According to DFT (PBEsol), the (11-20) surface of CdIn4As4Se in R3m (film thickness 6.5 Å) has an electron affinity of 4.49 eV.
According to r2SCAN+D3(BJ)-ATM, the (110) surface of barium hexafluorozirconate in Cmme (film thickness 15.8 Å) has an electron affinity of 1.92 eV.
At the HSE06+D3 level, a nanosheet of barium diselenite in C2/c (1L) shows an electron affinity of 2.39 eV.
According to HSE06+D3(BJ), a nanosheet of WSSe in Pm (4 ML) (remark: doubtful) has an electron affinity of 3.83 eV.
At the DFT (PBEsol) level, a nanosheet of Ca2MnI6 shows an electron affinity of 3.98 eV.
At the DFT (r2SCAN) level, the (100) surface of CdHg2SSe2 in Cmc21 (film thickness 6.4 Å) shows an electron affinity of 4.26 eV.
At the DFT (PBEsol) level, the (010) surface of ThTlTe2Br in P21/m (8.9 Å film) shows an electron affinity of 3.76 eV.
According to hybrid DFT (HSE06), the (101) surface of magnesium sulfide in P42/mnm (film thickness 10.5 Å) has an electron affinity of 2.80 eV.
At the DFT (r2SCAN) level, the (110) surface of Al2AsBi in I-42d (4.3 Å film) shows an electron affinity of 3.49 eV.
According to HISS, the (11-20) surface of CdZn4S2Se3 in R3m (film thickness 6.0 Å) has an electron affinity of 3.38 eV.
At the HSEsol level, the (0001) surface of bismuth(III) selenide in R-3c (film thickness 9.7 Å) shows an electron affinity of 3.87 eV.
According to DFT (r2SCAN), the (010) surface of SrSn2Te3 in Immm (film thickness 9.6 Å) has an electron affinity of 3.40 eV.
At the HISS level, the (110) surface of cobalt phosphosulfide in Pmn21 (film thickness 13.3 Å) shows an electron affinity of 4.61 eV.
At the hybrid DFT (HSE06) level, the (010) surface of Ga2AlAsSe3 in Cm (film thickness 9.7 Å) (remark: doubtful: the cell's symmetry or starting geometry may have kept it from a lower structure) shows an electron affinity of 3.89 eV.
At the r2SCAN+rVV10 level, the (010) surface of BaHOBr in Pnma (film thickness 6.5 Å) shows an electron affinity of 1.24 eV.
According to r2SCAN+D4, the (110) surface of MgZnS2 in I-42d (film thickness 3.9 Å) has an electron affinity of 2.96 eV.
According to HSEsol, the (100) surface of sodium iodate in Pnma (film thickness 9.6 Å) has an electron affinity of 2.88 eV.
According to HISS, the (11-20) surface of YbZn2As2 in P-3m1 (film thickness 4.1 Å) has an electron affinity of 2.87 eV.
At the rVV10 level, a sheet of Zr4SnSe10 in C2/m (2 layers) shows an electron affinity of 5.64 eV.
At the DFT-LDA level, the (100) surface of Na3CoO2 in P42/mnm (film thickness 13.9 Å) shows an electron affinity of 1.97 eV.
At the HISS level, the (010) surface of Ca6SeTe5 in C2/m (13.2 Å film) shows an electron affinity of 2.56 eV.
According to PBEsol+D3(BJ), the (010) surface of AgCdInSe3 in Cm (film thickness 10.7 Å) has an electron affinity of 4.57 eV.
At the hybrid DFT (HSE06) level, the (100) surface of lead dioxide in Pnma (film thickness 4.1 Å) (remark: doubtful: this k-mesh is coarse for a metal) shows an electron affinity of 6.86 eV.
According to DFT-LDA, the (001) surface of AlSiP3 in Pnma (film thickness 12.1 Å) has an electron affinity of 4.90 eV.